Formula, Space group, Case, Theory, E_vac − EF [eV]
palladium triphosphide, Im-3, "(211) facet, outermost layer P, subsurface P, P and Pd2P2", r²SCAN, 4.9
BaPtSn3 intermetallic, I4mm, "(112) facet, outermost layer Sn, subsurface BaSn2", r²SCAN, 3.7
NbNiTe5 (niobium nickel telluride), Cmcm, "(021) facet, outermost layer Te (out of NbTe), subsurface Te", r2SCAN+rVV10, 4.6
TiFeRhAl intermetallic, F-43m, "(100) facet, outermost layer a half layer of FeRh, subsurface TiAl", r²SCAN, 3.5